In3N2As (I-4m2) / PET-OMAD-S (machine-learned potential) / formation energy per atom: 0.07 eV/atom
Ga2PAs (Cm) / rSCAN / formation energy per atom: -0.48 eV/atom
Ta2Ru3Co3 (Pmmm) / GGA-PBE / formation energy per atom: -0.20 eV/atom
Cr3NbN4 (P4/mmm) / revPBE / formation energy per atom: -0.68 eV/atom
In2ScAlN4 (R3m) / GGA-PBEsol / formation energy per atom: -0.71 eV/atom
WS2 (Fd-3m) / GGA-PBEsol / formation energy per atom: -0.52 eV/atom; vs experimental value: WS2 (hexagonal, P63/mmc): formation enthalpy = -259.4 kJ/mol, or -0.8962 eV/atom (298 K)
Zr4CdAlC2 (P-6m2) / GGA-PBEsol (remark: doubtful: it includes the strain energy of another functional's geometry) / formation energy per atom: -0.67 eV/atom
PtFeNi6 (Cmmm) / SevenNet-0 (machine-learned potential) / formation energy per atom: -0.01 eV/atom
YSc3InN5 (Cmcm) / LDA (remark: doubtful: it includes the strain energy of another functional's geometry) / formation energy per atom: -1.73 eV/atom
HfNbCN (P3m1) / PET-OMAD-S (machine-learned potential) / formation energy per atom: -0.85 eV/atom
Mg3Sn2O5 (I4/mmm) / GGA-PBEsol / formation energy per atom: -1.89 eV/atom
RuMoCN (P-6m2) / LAK (remark: doubtful: it includes the strain energy of another functional's geometry) / formation energy per atom: 0.33 eV/atom